DFT results

- Cs1 O6 Te2 (Fd-3m): r2SCAN+D4 enthalpy of formation -1.32 eV per atom
- samarium sesquisulfide (Sm2S3) (Pnma): DFT (LDA) enthalpy of formation -2.07 eV per atom; vs experiment: Sm2S3 (phase not stated): formation enthalpy = -1058 kJ/mol (298.15 K)
- Si2CGe (Cm): SevenNet-l3i5 (machine-learned potential) (remark: doubtful: it relaxed to a cell whose proportions differ from the given one's by over 8%) enthalpy of formation 0.10 eV per atom
- Al1 In1 O3 (Pm-3m): DFT (LDA) enthalpy of formation -2.25 eV per atom
- Bi1 Ca1 Na3 Se4 (P-43m): DFT-PBEsol enthalpy of formation -0.81 eV per atom
- Ni1 Si4 Ti1 (R-3m): DFT-r2SCAN (remark: doubtful: it includes the strain energy of another functional's geometry) enthalpy of formation -0.34 eV per atom
- Al1 As3 Ga1 In1 (P1): revTPSS (remark: doubtful: it includes the strain energy of another functional's geometry) enthalpy of formation -0.30 eV per atom
- ordered Sn0.875Si0.125C (P3m1): WC (remark: doubtful: it includes the strain energy of another functional's geometry) enthalpy of formation 1.01 eV per atom
- MgZn5O6 (Cm): MACE-MPA-0 (machine-learned potential) enthalpy of formation -1.77 eV per atom
- Nb5 Te4 (I4/m): DFT-r2SCAN enthalpy of formation -0.45 eV per atom
- β-brass (CuZn): DFT-PBEsol enthalpy of formation -0.11 eV per atom; vs experiment: formation enthalpy = -23.45 kJ/mol, or -0.1215 eV/atom (β′, 298 K)
- La2FeAlO6 (P4/mmm): DFT-PBE (remark: doubtful: it includes the strain energy of another functional's geometry) enthalpy of formation -2.82 eV per atom
- Cr1 Mo4 N6 Zr1 (P3m1): PET-OMat-S (machine-learned potential) enthalpy of formation -0.61 eV per atom
- Si12 Ti1 V4 Zr1 (P2): MACE-MPA-0 (machine-learned potential) enthalpy of formation -0.47 eV per atom
- La2YLuO6 (Cm): DFT-PBE enthalpy of formation -3.48 eV per atom
- Al1 Co6 In1 N2 (P4/mmm): DFT-PBEsol enthalpy of formation -0.27 eV per atom
- C1 Hf1 N3 Zr3 (R3m): PET-MAD-S 1.6 (machine-learned potential) enthalpy of formation -1.77 eV per atom
- S1 Se1 Sn1 (P63mc): PBE+D3(BJ) enthalpy of formation -0.43 eV per atom
- Ba2 O6 Ti1 Zr1 (Fm-3m): revPBE (remark: doubtful: it includes the strain energy of another functional's geometry) enthalpy of formation -3.00 eV per atom
- Hf1 N2 Ta1 (R3m): DFT-PBEsol enthalpy of formation -1.22 eV per atom
- Cd3 S3 Se1 Zn1 (Pm): PET-MAD-S 1.6+D3(BJ) (machine-learned potential) enthalpy of formation -0.87 eV per atom
- K1 La1 O6 Sn2 (P4/mmm): DFT-PBE (remark: doubtful: it includes the strain energy of another functional's geometry) enthalpy of formation -2.10 eV per atom
- Co3 Fe2 Ni3 (P4mm): DFT-PBE (remark: doubtful: it includes the strain energy of another functional's geometry) enthalpy of formation -0.03 eV per atom
- 3C-carborundum: DFT-PBE enthalpy of formation -0.24 eV per atom; vs experiment: formation enthalpy = -65.3 kJ/mol (cubic, beta, 298.15 K)